First-principles data

When the tetragonal ordered Sn$_{0.5}$Ge$_{0.5}$O$_{2}$(001) surface (No. 88) (5.4 Å film) is calculated with DFT-PBEsol, the electron affinity is 6.39 eV.

When a two-dimensional (2D) nanosheet of HfZrTiSnS$_{8}$ is calculated with DFT-PBE, the electron affinity is 5.65 eV.

When the zinc-blende cadmium(II) sulfide(110) surface (16.7 Å film) is calculated with DFT (r2SCAN), the electron affinity is 4.48 eV. When CdS (P63mc) is measured, the electron affinity is 4.5 eV (n-type).

When a (001)-oriented surface of clausthalite (lead(II) selenide) (18.3 Å film) is calculated with HSE06@PBE, the electron affinity is 3.59 eV. Experimentally, PbSe (Fm-3m) has an electron affinity of 4.2 eV.